First-principles data

Formula	System	Method	Remark	Dissolution energy of SiO2 (α-cristobalite) with formation of monoclinic ZrO2 [eV per Si]
antipolar Pbca ZrO2 (001) slab in vacuum (6 cation layers)	clean film indexed on a 10.1 × 5.3 × 5.1 Å cell, 1 Si_Zr per 53 Å² surface supercell, dopants in the outer cation layer	one-shot HSE06 on r²SCAN+rVV10 orbitals and geometries	not checked against measurements	-0.264